| Compound | Symmetry | System | expt. | Method | Ionization energy [eV] |
|---|---|---|---|---|---|
| C18H16N4S2 | P21/c | (100) surface | - | r²SCAN+rVV10 | 3.57 |
| Ag4TeO5 | I4/m | (101) surface | - | DFT-r2SCAN | 5.74 |
| Zn2Ti3O8(130) | Cmce, orthorhombic | - | - | DFT-r2SCAN | 7.46 |
| Sn2Ge(11-2) | C2/m, monoclinic | - | - | DFT-r2SCAN | 4.60 |
| γ-CuI | F-43m | (100) surface | CuI (F-43m): ionisation energy 6 eV (photoemission threshold) | DFT-r2SCAN | 5.21 |
| As2Te3 (arsenic tritelluride) | P21/c, monoclinic | (010) face | - | r²SCAN+D4 | 4.88 |
| Bi2MoO6(130) | Cmce, orthorhombic | - | - | DFT-r2SCAN | 6.98 |
| TlZr3F13 | P-3m1 | (0001) surface | - | r²SCAN+rVV10 | 6.96 |
| Rb3TlI4(01-18) | R-3m, rhombohedral | - | - | r²SCAN+rVV10 | 5.49 |
| BaLu2S4 | Pnma | (100) surface | - | DFT-r2SCAN | 4.63 |
| beta-silicon nitride(11-20) | - | - | - | DFT-r2SCAN | 5.22 |
| La2MoO6(10-11) | P-3m1, trigonal | - | - | DFT-r2SCAN | 6.51 |